r2SCAN run on KNaH4N2 (Pm), at 3 GPa finished: volume per atom = 10 Å3/atom
PBEsol run on PtPdSi2 (Pmn21) finished: density of states N(E) averaged over approximately EF ± 0.2 eV = 0.244 states/eV per atom